First-principles data

According to DFT (PBEsol), SrCoO6Br (P312) (-1% uniaxial strain along [0001]) (remark: doubtful) has a one-third of the trace of the high-frequency dielectric tensor of 8.015 and an isotropically averaged refractive index n(λ → ∞) of 2.831.

According to r2SCAN+D3(BJ)-ATM, LiTiIrSn (F-43m) has a one-third of the trace of the high-frequency dielectric tensor of 17.66, an isotropically averaged refractive index n(λ → ∞) of 4.202 and a Δn (n_e − n_o) of 0.000.

According to DFT (PBEsol), KZn2BO3Br2 (R32) has a one-third of the trace of the high-frequency dielectric tensor of 2.728, an isotropically averaged refractive index n(λ → ∞) of 1.652 and a Δn (n_e − n_o) of 0.039.

At the DFT (PBEsol) level, Mg3Cd3SeTe5 (P3m1) (remark: doubtful) shows a one-third of the trace of the high-frequency dielectric tensor of 6.823, a directionally averaged lattice thermal conductivity κ_L at 300 K of 3.786 W/(m·K), a basal-plane (⊥ c) lattice thermal conductivity at T = 300 K of 4.364 W/(m·K), a κ_ph ∥ c at 300 K of 2.631 W/(m·K), a directionally averaged lattice thermal conductivity at 300 K without isotope scattering of 3.860 W/(m·K) and an isotropically averaged refractive index n(λ → ∞) of 2.612.

At the EV93 level, ZnV2O6 (C2) shows a one-third of the trace of the high-frequency dielectric tensor of 4.407 and an isotropically averaged refractive index n(λ → ∞) of 2.099.

According to EV93, Sr2Zr3O8 (C2/m) has a one-third of the trace of the high-frequency dielectric tensor of 3.771 and an isotropically averaged refractive index n(λ → ∞) of 1.942.

At the DFT (PBEsol) level, Cd2Zn3S2Se3 (Imm2) (+1.5% biaxial strain in the (001) plane) (remark: doubtful) shows a one-third of the trace of the high-frequency dielectric tensor of 7.182 and an isotropically averaged refractive index n(λ → ∞) of 2.680.

According to DFT (r2SCAN), Mg4Zn2S4TeSe (Cm) has a one-third of the trace of the high-frequency dielectric tensor of 4.665 and an isotropically averaged refractive index n(λ → ∞) of 2.160.

According to DFT (PBEsol), Ga4Te3Se3 (P1) (at 4 GPa) (remark: doubtful) has a one-third of the trace of the high-frequency dielectric tensor of 11.22 and an isotropically averaged refractive index n(λ → ∞) of 3.350.

According to EV93, NaLa2C3O9F (P-6m2) has a one-third of the trace of the high-frequency dielectric tensor of 3.070, an isotropically averaged refractive index n(λ → ∞) of 1.752 and a Δn (n_e − n_o) of -0.202.

At the DFT (PBEsol) level, Zn4Sb2IBr (I-4) (on the lattice of Zn4As2IBr) (remark: doubtful) shows a one-third of the trace of the high-frequency dielectric tensor of 9.360 and an isotropically averaged refractive index n(λ → ∞) of 3.059.

At the r2SCAN+D3(BJ) level, ScZn2SbSO5 (P1) shows a one-third of the trace of the high-frequency dielectric tensor of 4.962 and an isotropically averaged refractive index n(λ → ∞) of 2.228.

According to DFT (PBEsol), B2CSe (I-42d) (remark: doubtful) has a one-third of the trace of the high-frequency dielectric tensor of 8.850, a directionally averaged lattice thermal conductivity κ_L at 300 K of 73.64 W/(m·K), a basal-plane (⊥ c) lattice thermal conductivity at T = 300 K of 70.17 W/(m·K), a κ_ph ∥ c at 300 K of 80.58 W/(m·K), a directionally averaged lattice thermal conductivity at 300 K without isotope scattering of 85.64 W/(m·K) and an isotropically averaged refractive index n(λ → ∞) of 2.975.

According to N12, Ag2ScF5 (Immm) has a one-third of the trace of the high-frequency dielectric tensor of 2.815 and an isotropically averaged refractive index n(λ → ∞) of 1.678.

At the AM05 level, Na4Be4AsP3 (I4mm) shows a one-third of the trace of the high-frequency dielectric tensor of 7.710 and an isotropically averaged refractive index n(λ → ∞) of 2.777.

At the DFT (PBEsol) level, CsBe4P3 (P4/mmm) (+2% uniaxial strain along [100]) (remark: doubtful) shows a one-third of the trace of the high-frequency dielectric tensor of 8.827 and an isotropically averaged refractive index n(λ → ∞) of 2.971.

At the DFT (r2SCAN) level, Cs2N3I (P4/mbm) shows a one-third of the trace of the high-frequency dielectric tensor of 2.818, an isotropically averaged refractive index n(λ → ∞) of 1.679 and a Δn (n_e − n_o) of -0.104.

At the r2SCAN+D3(BJ)-ATM level, LiAl2NbO6 (R3) shows a one-third of the trace of the high-frequency dielectric tensor of 3.894, an isotropically averaged refractive index n(λ → ∞) of 1.973 and a Δn (n_e − n_o) of -0.091.

At the DFT (PBEsol) level, Cd2HgZn2S5 (R3m) (remark: doubtful) shows a one-third of the trace of the high-frequency dielectric tensor of 7.099, a directionally averaged lattice thermal conductivity κ_L at 300 K of 2.753 W/(m·K), a basal-plane (⊥ c) lattice thermal conductivity at T = 300 K of 3.499 W/(m·K), a κ_ph ∥ c at 300 K of 1.262 W/(m·K), a directionally averaged lattice thermal conductivity at 300 K without isotope scattering of 2.825 W/(m·K) and an isotropically averaged refractive index n(λ → ∞) of 2.664.

At the DFT (r2SCAN) level, BaTiP2S8 (P-3) (remark: doubtful) shows a one-third of the trace of the high-frequency dielectric tensor of 8.864 and an isotropically averaged refractive index n(λ → ∞) of 2.977.

At the DFT (PBEsol) level, ScAlN2 (I41/amd) (-1.5% biaxial strain in the (110) plane) (remark: doubtful) shows a one-third of the trace of the high-frequency dielectric tensor of 8.046 and an isotropically averaged refractive index n(λ → ∞) of 2.837.

At the DFT (PBEsol) level, LiLa2AuO2Te2 (P-4m2) (+1.5% biaxial strain in the (001) plane, other dimensions held) (remark: doubtful) shows a one-third of the trace of the high-frequency dielectric tensor of 8.817 and an isotropically averaged refractive index n(λ → ∞) of 2.969.

At the DFT (PBEsol) level, RbAgCdTe2 (I-4m2) (remark: doubtful) shows a one-third of the trace of the high-frequency dielectric tensor of 7.697 and an isotropically averaged refractive index n(λ → ∞) of 2.774.

According to DFT (r2SCAN), Rb2K2Na4Se3S (I4mm) has a one-third of the trace of the high-frequency dielectric tensor of 3.476, an isotropically averaged refractive index n(λ → ∞) of 1.865 and a Δn (n_e − n_o) of -0.002.